Computed values

## gas-phase abstraction WH2Cp2 + H → WHCp2 + H2
ωB97X-D3(BJ) results
W-H distance (reacting bond in the first reactant): 1.70 Å
W-H Mayer bond order (reacting bond in the first reactant): 0.90
Hirshfeld charge on the W in the first reactant: 0.17 e

## gaseous WHCl5
PBE0-D3(BJ) results
W-H distance (centre to ligand): 1.655 Å
shortest W-Cl distance (centre to ligand): 2.249 Å
longest W-Cl distance (centre to ligand): 2.290 Å
intrinsic atomic orbital charge on the central W: 1.23 e
Bader charge on the central W: 2.37 e

## gaseous WH3, name: tungsten trihydride
ωB97X-D3(BJ) results
W-H distance (center to ligand): 1.715 Å
smallest H-W-H angle: 112 degrees
largest H-W-H angle: 113 degrees

## gaseous WHF5
PBE0-D3(BJ) results
W-H distance (centre to ligand): 1.683 Å
W-F distance (centre to ligand): 1.837 Å
intrinsic atomic orbital charge on the central W: 2.24 e
Bader charge on the central W: 3.22 e

## the transition state of the gas-phase abstraction WH2Cp2 + H → WHCp2 + H2, doublet path
ωB97X-D3(BJ) results
W-H distance (breaking bond): 1.97 Å
W-H Mayer bond order (breaking bond): 0.29
H-H distance (forming bond): 0.84 Å
H-H Mayer bond order (forming bond): 0.67

## gas-phase ligand exchange between WOF4 and AlH(CH3)2 to form WH(O)F3 and Al(CH3)2F
ωB97X-D3(BJ) results
W-H distance (new bond in the first product): 1.71 Å
W-H Mayer bond order (new bond in the first product): 0.94
Hirshfeld charge on the W in the first product: 0.90 e
Al-F distance (new bond in the second product): 1.67 Å
Al-F Mayer bond order (new bond in the second product): 1.06
Hirshfeld charge on the Al in the second product: 0.65 e

## gas-phase ligand exchange between WOCl4 and BH3 to form WH(O)Cl3 and BH2Cl
ωB97X-D3(BJ) results
W-H distance (new bond in the first product): 1.69 Å
W-H Mayer bond order (new bond in the first product): 0.91
Hirshfeld charge on the W in the first product: 0.64 e

## gas-phase ligand exchange WH2Cp2 + Zn(C2H5)2 → WH(C2H5)Cp2 + ZnH(C2H5)
ωB97X-D3(BJ) results
W-H distance (reacting bond in the first reactant): 1.70 Å
W-H Mayer bond order (reacting bond in the first reactant): 0.90
Hirshfeld charge on the W in the first reactant: 0.17 e
Zn-C distance (reacting bond in the second reactant): 1.96 Å
Zn-C Mayer bond order (reacting bond in the second reactant): 0.97
Hirshfeld charge on the Zn in the second reactant: 0.48 e

## gas-phase ligand exchange between WF6 and AlH3 to form WHF5 and AlH2F
ωB97X-D3(BJ) results
W-H distance (new bond in the first product): 1.71 Å
W-H Mayer bond order (new bond in the first product): 0.95
Hirshfeld charge on the W in the first product: 0.91 e
Al-F distance (new bond in the second product): 1.66 Å
Al-F Mayer bond order (new bond in the second product): 1.08
Hirshfeld charge on the Al in the second product: 0.61 e

## gaseous WH⁺, quintet, cation of: tungsten monohydride
ωB97X-D3(BJ) results
W-H distance: 1.687 Å

## gaseous WHF2⁻, triplet, anion of: difluorohydridotungsten
ωB97X-D3(BJ) results
remark: a ground state's spin is unsure
W-H distance: 1.715 Å
shortest W-F distance (center to ligand): 1.918 Å
longest W-F distance (center to ligand): 1.948 Å
F-W-F angle: 158 degrees
smallest F-W-H angle: 82 degrees
largest F-W-H angle: 120 degrees

## reactant complex of the gas-phase abstraction WH2Cp2 + CH3 → WHCp2 + CH4, doublet state
ωB97X-D3(BJ) results
W-H distance (bond that the reaction breaks): 1.70 Å
W-H Mayer bond order (bond that the reaction breaks): 0.89
C-H distance (bond that the reaction forms): 3.42 Å
C-H Mayer bond order (bond that the reaction forms): 0.00

## gas-phase silylation WH2Cp2 + SiH2Cl2 → WH(SiHCl2)Cp2 + H2
ωB97X-D3(BJ) results
W-H distance (reacting bond in the first reactant): 1.70 Å
W-H Mayer bond order (reacting bond in the first reactant): 0.90
Hirshfeld charge on the W in the first reactant: 0.17 e
H-Si distance (reacting bond in the second reactant): 1.47 Å
H-Si Mayer bond order (reacting bond in the second reactant): 0.94

## gaseous WHF5⁺, doublet, rearranged, cation of: pentafluorohydridotungsten
ωB97X-D3(BJ) results
W-H distance: 2.938 Å
shortest W-F distance: 1.796 Å

## gaseous WH2F⁺, triplet, cation of: fluorodihydridotungsten
ωB97X-D3(BJ) results
W-H distance (center to ligand): 1.689 Å
W-F distance: 1.772 Å
F-W-H angle: 120 degrees
H-W-H angle: 119 degrees